First-principles data

V4Cr3Rh (space group #123) by r2SCAN (remark: metallic, and in good metals electrons carry most of the heat) => Pugh ratio (K/G) 1.59, longitudinal sound velocity 6.07 km/s, shear-wave speed cs 3.55 km/s, mean acoustic wave velocity 3.93 km/s, Debye characteristic temperature 499 K, amorphous limit of the lattice thermal conductivity 1.3 W/m-K
Y3Pd2Au (space group P21/m) by r2SCAN => elastic stiffness constant C44 33.6 GPa, elastic stiffness constant C55 24.7 GPa, elastic stiffness constant C66 36.3 GPa, elastic stiffness constant C15 3.2 GPa, elastic stiffness constant C25 1.5 GPa, elastic stiffness constant C35 1.2 GPa
Sc2Au2Sn (space group #127) by r2SCAN => imaginary part of the interband dielectric function at 3 eV 14, imaginary part of the interband dielectric function at 5 eV 8.1
LaAg6Zn6 (space group #71) by r2SCAN => perceptual lightness L* 87, redness (a*) 0.00, b* value 6, CIELAB chroma 6